First-principles data

| Compound | Symmetry | Case | Theory | Remark | Result |
|---|---|---|---|---|---|
| CsCl-type CoSi | - | Mn substitutional on Co, 1 in 16 | LDA | - | near-Fermi-level density of states (DOS, window half-width ≈ 0.4 eV) 0.766 states/eV per atom; spin polarisation in the vicinity of the Fermi level -9.13 %; net spin magnetization integrated over the cell 3.071 μB; maximum site-projected spin moment 0.484 μB |
| monoclinic Sn₅Ge₅Si₂ | Pm, No. 6 | C substitutional on Ge (next to 2 Ge and 2 Sn), 1 in 10 | r2SCAN | - | near-Fermi-level density of states (DOS, window half-width ≈ 0.4 eV) 0.112 states/eV per atom |
| D03 Fe₃Ge | - | Ni substitutional on Fe (next to 4 Fe and 4 Ge), 1 in 24 | PBEsol | - | near-Fermi-level density of states (DOS, window half-width ≈ 0.4 eV) 0.840 states/eV per atom; spin polarisation in the vicinity of the Fermi level 1.36 %; net spin magnetization integrated over the cell 39.47 μB; maximum site-projected spin moment 2.591 μB |
| rhombohedral Y₃Tl | R-3m, No. 166 | In substitutional on Tl, under +0.75% of biaxial strain in the (111) plane, 1 in 9 | LDA | - | near-Fermi-level density of states (DOS, window half-width ≈ 0.4 eV) 1.215 states/eV per atom |
| Mg2TiIn3S8 | R-3m | Ca substituting for Mg, 1 in 4 | PBEsol | - | near-Fermi-level density of states (DOS, window half-width ≈ 0.4 eV) 0.287 states/eV per atom; spin polarisation in the vicinity of the Fermi level 65.25 %; net spin magnetization integrated over the cell 1.983 μB; maximum site-projected spin moment 0.697 μB |
| La7YHf6 | Amm2 | - | HSE06 | - | near-Fermi-level density of states (DOS, window half-width ≈ 0.4 eV) 1.013 states/eV per atom; excess enthalpy over a mechanical mixture of I4/mmm Y₄Hf₃ and I4/mmm La₄Hf₃ -3.141 meV atom⁻¹ |
| Au2Cu2Sn | P4/mbm | neutral Cu vacancy, 30-atom cell | HSEsol | - | near-Fermi-level density of states (DOS, window half-width ≈ 0.4 eV) 0.233 states/eV per atom |
| tetragonal ordered Ba₀.₅Ca₀.₅TaO₃ | P4/mmm, No. 123 | neutral O vacancy (6-fold site), 30-atom cell | r2SCAN+rVV10 | - | near-Fermi-level density of states (DOS, window half-width ≈ 0.4 eV) 0.241 states/eV per atom |
| cubic ScPdCuSn | F-43m, No. 216 | - | r2SCAN+D3(BJ) | - | near-Fermi-level density of states (DOS, window half-width ≈ 0.4 eV) 0.332 states/eV per atom |
| tetragonal V₃B₂ | P4/mbm, No. 127 | Cu substitutional on vanadium (6-fold site), 8.33% Cu | MS-PBEl | - | near-Fermi-level density of states (DOS, window half-width ≈ 0.4 eV) 0.478 states/eV per atom |
| orthorhombic TaCuGe | Pnma, No. 62 | neutral Ge vacancy, 24-atom cell | r2SCAN | - | near-Fermi-level density of states (DOS, window half-width ≈ 0.4 eV) 0.339 states/eV per atom |
| cubic NbMo₃ | Fm-3m, No. 225 | Mn substitutional on Mo (next to 8 Mo), 4.17% Mn | r2SCAN+rVV10 | - | near-Fermi-level density of states (DOS, window half-width ≈ 0.4 eV) 0.525 states/eV per atom |
| rhombohedral PtPd₃In₄ | R3, No. 146 | neutral interstitial Pd, 32-atom cell | vdW-DF | - | near-Fermi-level density of states (DOS, window half-width ≈ 0.4 eV) 0.292 states/eV per atom |
| Ca3Ir4Si4 | I-42m | Ag substituting for Ir, 1 in 12 | HSE06 | - | near-Fermi-level density of states (DOS, window half-width ≈ 0.4 eV) 0.282 states/eV per atom |
| monoclinic Ti₄RuNi₃Si₄ | Pm, No. 6 | - | r2SCAN | - | near-Fermi-level density of states (DOS, window half-width ≈ 0.4 eV) 0.647 states/eV per atom |
| trigonal ordered Hf₀.₆Ti₀.₄Se₁.₈Te₀.₂ | P3m1, No. 156 | - | HSE06+D3(BJ) | - | near-Fermi-level density of states (DOS, window half-width ≈ 0.4 eV) 0.170 states/eV per atom |
| trigonal InBi₄Te₇ | P-3m1, No. 164 | neutral Bi vacancy (site 1 of 2), 36-atom cell | r2SCAN+D3(BJ) | doubtful: the average over energy may be far from the value at the Fermi level itself, and can even change the other way | near-Fermi-level density of states (DOS, window half-width ≈ 0.4 eV) 0.182 states/eV per atom |
| LaY5AsP5 | P1 | - | WC | - | near-Fermi-level density of states (DOS, window half-width ≈ 0.4 eV) 0.137 states/eV per atom |
| monoclinic Co₂Pt₃Ni₄ | C2/m, No. 12 | Mn substitutional on Pt (next to 3 Co, 7 Ni and 2 Pt), 1 in 12 | r2SCAN | - | near-Fermi-level density of states (DOS, window half-width ≈ 0.4 eV) 0.857 states/eV per atom; spin polarisation in the vicinity of the Fermi level -66.52 %; net spin magnetization integrated over the cell 36.25 μB; maximum site-projected spin moment 3.742 μB |
| rhombohedral La₂FeZnO₆ | R-3, No. 148 | neutral Fe antisite on the La site, 40-atom cell | PBEsol | - | near-Fermi-level density of states (DOS, window half-width ≈ 0.4 eV) 0.362 states/eV per atom; spin polarisation in the vicinity of the Fermi level -97.80 %; net spin magnetization integrated over the cell 13 μB; maximum site-projected spin moment 3.735 μB |
| tetragonal BaCaCuBiO₅ | P4mm, No. 99 | Cl substitutional on O (4-fold site), 1 in 20 | PBEsol | - | near-Fermi-level density of states (DOS, window half-width ≈ 0.4 eV) 0.220 states/eV per atom; maximum site-projected spin moment 0.000 μB |
| hexagonal MoAl₅ | P6₃22, No. 182 | Ti substitutional on Al (site 3 of 3), 1 in 30 | PBEsol | - | near-Fermi-level density of states (DOS, window half-width ≈ 0.4 eV) 0.255 states/eV per atom |
| orthorhombic YIrSi | Pnma, No. 62 | Hf substitutional on Y, 12.5% Hf | HISS | - | near-Fermi-level density of states (DOS, window half-width ≈ 0.4 eV) 0.206 states/eV per atom |
| tetragonal V₂Pt₉Au | P4/mmm, No. 123 | neutral Au antisite on the vanadium site, 24-atom cell | r2SCAN | doubtful | near-Fermi-level density of states (DOS, window half-width ≈ 0.4 eV) 0.919 states/eV per atom; spin polarisation in the vicinity of the Fermi level 6.72 %; net spin magnetization integrated over the cell 1.011 μB; maximum site-projected spin moment 1.349 μB |
| monoclinic AlFe₉Si₆ | C2/m, No. 12 | far pair | PBEsol | - | near-Fermi-level density of states (DOS, window half-width ≈ 0.4 eV) 0.800 states/eV per atom; spin polarisation in the vicinity of the Fermi level -23.07 %; maximum site-projected spin moment 1.914 μB |
| orthorhombic La₆In₂GaGe | F222, No. 22 | - | LDA | - | near-Fermi-level density of states (DOS, window half-width ≈ 0.4 eV) 0.850 states/eV per atom |
| rhombohedral Sn₃Se₄ | R-3m, No. 166 | neutral Se vacancy (6-fold site), 28-atom cell | HSE06 | - | near-Fermi-level density of states (DOS, window half-width ≈ 0.4 eV) 0.363 states/eV per atom |
| Ba2Pt3ZnSi4 | P-4m2 | neutral B interstitial, 30-atom cell | r2SCAN | - | near-Fermi-level density of states (DOS, window half-width ≈ 0.4 eV) 0.409 states/eV per atom |
| cubic CrNi₇ | Fm-3m, No. 225 | neutral Cr vacancy, 32-atom cell | BEEF-vdW | - | near-Fermi-level density of states (DOS, window half-width ≈ 0.4 eV) 1.459 states/eV per atom; spin polarisation in the vicinity of the Fermi level -23.69 %; net spin magnetization integrated over the cell 19.28 μB; maximum site-projected spin moment 1.938 μB |
| tetragonal TaW₃GeSi₇ | P4mm, No. 99 | - | BEEF-vdW | - | near-Fermi-level density of states (DOS, window half-width ≈ 0.4 eV) 0.237 states/eV per atom |
| triclinic NbPt₇ | P-1, No. 2 | - | PBEsol | - | near-Fermi-level density of states (DOS, window half-width ≈ 0.4 eV) 0.827 states/eV per atom |
| tetragonal Zr₂Pd₉Al | P4/mmm, No. 123 | - | PBEsol | - | near-Fermi-level density of states (DOS, window half-width ≈ 0.4 eV) 0.379 states/eV per atom |